Calculated properties

Crystal & Symmetry & System & Functional & Remark & Result \\
\hline
a-HfO₂/a-In₂O₃ stack & - & O atom (bonded to 1 H at 1.02 Å and 3 In at 2.17 to 2.26 Å; bonded to the added H; 3.4 Å into the amorphous In2O3 from the interface) at an O vacancy with added 2 H (charge +4; 5.2 Å into the amorphous In2O3 from the interface) in a stack & PBEsol ΔSCF on HSE06 geometries & atoms' shifts narrowly missed their lab check; one small model of the interface; includes a wider rearrangement of the stack; an unsure alignment; the passivant doesn't stay bonded at the defect & core-level O 1s binding-energy shift (relative to the mean line inside the amorphous In2O3 without the defect) 1.21 eV; initial-state part of the O 1s shift (relative to the mean line inside the amorphous In2O3 without the defect) 0.64 eV; final-state (screening) part of the O 1s shift (relative to the mean line inside the amorphous In2O3 without the defect) 0.57 eV \\
the first intermediate in the aqueous cleavage of the Si-O bond of Si(OH)3-OSiH3 (a cluster model of SiO2) by H3PO4 & - & 2 further explicit waters, etchant at 1 mol/L, associative path; at this point: adduct & B3LYP-D4/C-PCM & - & Si-O distance (bond to the leaving group) 1.710 Å \\
polar orthorhombic (Pca21) HfO2 with Lu on 6.25% of the cation sites and compensating vacancies on 1.56% of the O sites & - & (111) film at +2% biaxial strain, one quasi-random Hf30Lu2O63 cell, uniform polarization reversal with the polar and spacer layers swapping roles & r2SCAN+rVV10 & this method missed its lab check; another path to the same state is lower; real films switch at far lower fields & intrinsic coercive field from the path's steepest slope (forward) 15.9 MV/cm; intrinsic coercive field from the path's steepest slope (backward) 14.5 MV/cm \\
Ga–As bond cleavage in Ga(OH)₂(H₂O)-AsH₂ (a cluster model of GaAs) by HF in aqueous solution & - & explicit solvation +1 H₂O, etchant 1 mol·L⁻¹, initial binding of the incoming group at the metal & PBE0-D3(BJ)/SMD//B3LYP-D4 & this method missed its lab check; in ωB97M-V/SMD it lies below a neighboring minimum, so is no barrier from that side; includes the metal's uptake of water; the metal may hold too few waters & Gibbs energy of the third transition state relative to the separated reactants (Ga-As breaks, 25 °C) 4.5 kJ/mol \\
amorphous TiSi2O6 & - & one CO molecule, at one cell's lowest site, centred 2.92 Å from the nearest atom of the undisturbed glass, closest contact C to Ti 2.50 Å & r2SCAN+rVV10 & not checked against measurements; a learned potential made the glass; bonds of the glass change & solution energy (from the free gas, negative if bound) -0.41 eV; zero-point correction to the solution energy 0.05 eV \\
amorphous In-Ga-Zn oxide (In:Ga:Zn = 1:1:2) & - & O atom (neighbours Ga at 1.86 Å (which has 4 O), Zn at 2.07 Å (4 O), Zn at 2.19 Å (4 O), In at 2.20 Å (5 O); 2.89 Å from the defect) at an O vacancy (charge 0; the missing O was bonded to 1 In, 1 Ga and 2 Zn; nearest metals Zn at 1.8 Å, In at 1.9 Å, Zn at 1.9 Å, Ga at 2.5 Å and Zn at 3.4 Å) & HSE06 on r2SCAN geometries & such values missed their lab check; a learned potential made the glass & quadrupole coupling C_Q of ¹⁷O -2.74 MHz; field-gradient asymmetry η 0.57 \\
Al(111) (clean surface) & - & ordered monolayer of the sulfonic acid C4H10O3S (R-SO3H → RSO3* + ½ H2, R = butyl), areal density 4.15 nm⁻², 2-molecule supercell & r2SCAN+rVV10 on rev-vdW-DF2 geometries & this kind of calculation missed its lab check; such changes were mostly too negative; a thicker slab binds a little more weakly & change in work function on coating -1.00 eV \\
Co diffusion along the coincidence interface of Cu(111) with N-terminated wurtzite AlN(000-1) & - & matched at 13:9 surface cells, rotated by 13.9°, AlN strained by -2.2% and -2.2% & r²SCAN & this method missed its lab check; an idealized interface; the cell's two interfaces act on each other across the thin layer & segregation energy from its most stable site in bulk Cu (negative if bound) -0.27 eV \\
a 6-atom Fe cluster on bare Si(100), with buckled dimers (p(2×2)) & - & unreacted with the surface & HSE06+D3(BJ)//r2SCAN+rVV10 & the same calculation in r2SCAN+rVV10 missed its lab check; an atom lies within the surface; the lowest form lies wholly beneath the top layer; another search's cluster is lower in this method; a larger cell may hold a lower, longer shape; the program warned about an electronic state; its magnetic state differs between methods; the flat form isn't level & energy of the heaped or upright form less the flat-lying form 0.16 eV \\
bare TiN (100) substrate & - & C atom (in CO; bonded to O, and to Ti of the surface) of the adsorbed product of the step W(CO)6 → W(CO)5* + CO*, adsorbate coverage of 0.86 per nm² & RPBE ΔSCF on r2SCAN+rVV10 geometries & its lab check passed, but had no case like this; the program warned about the relaxation's electronic state; the product may have lower forms & core-level C 1s binding energy (from the Fermi level, calibrated to one measured line) 285.70 eV \\
Ti₂AlC (titanium aluminum carbide) & P6₃/mmc & vacancy-mediated migration of Ga, replacing aluminum, with an aluminum-site vacancy as its partner & optB86b-vdW on r2SCAN geometries & not checked against measurements; activation energies built on it missed their lab check & migration barrier (within the (001) plane) 0.81 eV; top of the highest hop in which the guest moves (above the lowest guest-vacancy pair) 0.66 eV \\
amorphous In-Ga-O with In:Ga = 1:5 & - & O atom (bonded to 3 Ga; 3.32 Å from the defect) at interstitial H (charge +1; as a hydroxyl; nearest metals Ga at 2.4 Å, Ga at 2.5 Å, Ga at 2.6 Å, Ga at 2.8 Å and Ga at 3.1 Å) & r²SCAN & such values missed their lab check; a learned potential made the glass; includes a lasting rearrangement of the glass & quadrupole coupling C_Q of ¹⁷O 6.40 MHz; field-gradient asymmetry η 0.21 \\
amorphous Ti₆₀C₁₅N₂₅ (a-Ti₆₀C₁₅N₂₅) & - & melted and then quenched & r2SCAN on PBEsol geometries & some light atoms bonded to each other; not fully relaxed; a learned potential made the glass & rough share of the projected density of states at the Fermi level (on Ti) 95 %; rough share of the projected density of states at the Fermi level (on C) 2 %; rough share of the projected density of states at the Fermi level (on N) 3 % \\
amorphous HfO₂ film with TiN(001) top and bottom electrodes & - & Hf atom (bonded to 2 N at 2.01 to 2.15 Å and 4 O at 2.08 to 2.25 Å; bonded to the added N; 2.2 Å into the amorphous HfO2 from the electrode's outer plane) at N on O's site (2.4 Å into the amorphous HfO2 from the electrode's outer plane) in a stack & r2SCAN ΔSCF & atoms' shifts narrowly missed their lab check; one small model of the interface; the stack has a lower, rebuilt form; includes a wider rearrangement of the stack; a final state screened by an electron from the metal, up to 1 eV under the poorly screened one; the oxide's binding energies are probably too high & difference of the Hf 4f binding energy from that of gaseous HfF4 (the solid's counted from the Fermi level, and the gas's from the vacuum level) -9.59 eV \\
bare bixbyite In2O3(111) & - & surface O atom (bonded to H and 3 In; 0.1 Å above the adsorbate-free surface's top heavy atom) beside reacted HBr (split into Br (on In) and H (on O)), coverage 0.56 per nm² & r2SCAN on r2SCAN+rVV10 geometries & other products may be lower & Bader charge of O (ground state) -1.32 e; Bader charge of O (with the core hole, counting its charge) -0.85 e \\
gas-phase ion-pair production with cation rearrangement (e⁻ + SnCl₃(OSiH₃) → SnCl₃⁻ + SiH₃O⁺ + e⁻) & - & - & CCSD(T)//ωB97X-D3(BJ) & not checked against measurements & thermochemical threshold energy at 0 K 6.00 eV \\
amorphous In-Zn-O with In:Zn = 1:1 & - & 10 O atoms (those within 4 Å of the defect) at an O vacancy holding one H (charge -1; as H on metal; the missing O was bonded to 1 In and 2 Zn; nearest metals Zn at 1.8 Å, In at 2.4 Å, Zn at 2.4 Å, In at 3.4 Å and Zn at 3.7 Å) & r²SCAN & not checked against measurements; a learned potential made the glass; it may ionize in a larger cell; metals trap two of the electrons, and in HSE06 such forms are almost never as stable as charge +1; without the cell's charged background, about 0.2 eV higher per unit of positive charge & mean initial-state O 1s binding-energy shift (relative to the same atoms without the defect) -0.03 eV \\
Al-Hf compound Al₃Hf & I4/mmm & freestanding 1.17 nm thick membrane with (112) surface orientation, made, D0₂₂ structure, 5 atomic layers, 300 K, current along [11̄0] & PBEsol on rescaled r2SCAN geometries & not checked against measurements & ballistic conductance per width 5.35 G₀/nm; ballistic conductance per cross-sectional area 0.353 ×10¹⁵ S/m²; ratio to the bulk's ballistic conductance per area 0.764; ratio to the bulk's conductivity (at the same constant relaxation time) 0.442 \\
free monolayer of h-BN & - & one impact of a neutral 5 eV Cl atom, incident along the normal, aimed at a point 0.1 Å from the highest B atom, on a line that passes 0.10 Å from B at the top and 1.38 Å from N at the top, slab at 0 K, depths below the host's highest atom, negative above it & r2SCAN molecular dynamics & one trajectory, not a mean & kinetic energy of the slab (at 1.3 fs) 0.00 eV; kinetic energy of the slab (at 13.1 fs) 0.01 eV; kinetic energy of the slab (at 24.9 fs) 0.02 eV; kinetic energy of the slab (at 39.2 fs) 0.68 eV; kinetic energy of the slab (at 41.2 fs) 1.13 eV; kinetic energy of the slab (at 81.5 fs) 2.17 eV \\
amorphous Ga-Zn oxide (Ga:Zn = 5:1) & - & O atom (bonded to 3 Ga; 3.00 Å from the defect) at an O vacancy with one H 3.9 Å away (charge +1; as H on metal; the missing O was bonded to 3 Ga; the metals nearest to the vacant site are Ga at 1.8 Å, Ga at 2.1 Å, Ga at 2.4 Å, Ga at 2.9 Å and Ga at 3.2 Å) & r²SCAN & such values missed their lab check; a learned potential made the glass & quadrupole coupling C_Q of ¹⁷O 5.95 MHz; field-gradient asymmetry η 0.07 \\
amorphous In-Zn-O with In:Zn = 1:2 & - & Zn atom (bonded to 4 O; 2.41 Å from the defect) at interstitial H (charge +1; as a hydroxyl; nearest metals Zn at 2.3 Å, Zn at 2.4 Å, In at 2.5 Å, Zn at 2.5 Å and Zn at 2.6 Å) & LAK on r2SCAN geometries & such values missed their lab check; a learned potential made the glass & quadrupole coupling C_Q of ⁶⁷Zn 16.5 MHz \\
bare Mo(110) & - & surface Mo atom (bonded to 10 Mo, and to C of the adsorbate; 0.1 Å above the adsorbate-free surface's top heavy atom) beside intact adsorbed COS, coverage 0.89 per nm² & r2SCAN ΔSCF on r2SCAN+rVV10 geometries & its lab check passed, but had no case like this; partly dissociated, with a bond stretched by over 18%; at best metastable, as a reacted form is lower & core-level Mo 3d5/2 binding energy (from the Fermi level, calibrated to one measured line) 227.74 eV; core-level Mo 3d5/2 binding-energy shift (relative to the substrate's own line) -0.15 eV; initial-state part of the Mo 3d5/2 shift (relative to the substrate's own line) -0.07 eV; final-state (screening) part of the Mo 3d5/2 shift (relative to the substrate's own line) -0.08 eV \\
gas-phase ligand exchange TiHCpCl2 + BH3 → TiH2CpCl + BH2Cl & - & - & CCSD(T)//ωB97X-D3(BJ) & not checked against measurements & reaction enthalpy at 298 K 99.3 kJ/mol \\
Ta₄N₃ (tantalum nitride) & I4/mmm & Ru hopping between interstitial positions, vacancy-ordered rock-salt structure & RPBE on r2SCAN geometries & not checked against measurements; a lower path may be missing & migration barrier (within the (001) plane) 2.62 eV; migration barrier (in all three dimensions) 3.16 eV; solution energy at the highest saddle (against bulk Ru) 8.33 eV \\